* Cs4PCl (Pmc21), neutral Cl vacancy, 24-atom cell, from the pure elements: PBE formation energy 4.01 eV
* rhombohedral MoS2, two-dimensional (2D) nanosheet, 2 ML: HSE06@PBE computed band gap 1.76 eV
* ordered In0.5Ga0.5S, Cd atom occupying a Ga lattice site in a sheet, 1 out of 9: HSE06@PBE (remark: doubtful) ionization energy 6.57 eV
* orthorhombic PdNiInSb (Pmn21, no. 31): r2SCAN+rVV10 (remark: doubtful: it includes the strain energy of another functional's geometry) formation energy -0.32 eV/atom
* GaTe, neutral Te-site vacancy in a sheet, 36-atom host supercell: HSE06 (remark: doubtful) electron affinity 4.46 eV
* monoclinic ordered ZrSe1.5S0.5 (Cm, no. 8), two-dimensional (2D) nanosheet, 2 ML: optB86b-vdW electron affinity 5.45 eV
* cubic BaPbLaPO6 (F-43m, no. 216): PBEsol volume 13.5 Å³/atom
* monoclinic ordered Ge0.3Si0.7 (Cm, no. 8), Sn atom occupying a Ge lattice site (site 1 of 3), 1 out of 9: HSE06 computed widest gap near the Fermi level 1.017 eV, computed gap between filled and empty levels 1.017 eV; vs observed: Ge0.3Si0.7 (alloy, amorphous): optical gap 1.5 eV (film, hydrogenated (a-Si1-xGex:H))